Computed values

- MgHgPb2P4 (space group I-4): DFT-r2SCAN atomic volume 27 Å³/atom
- Ag$_{2}$CuGaF$_{6}$ (space group C2/m, #12): DFT-PBEsol atomic volume 13 Å³/atom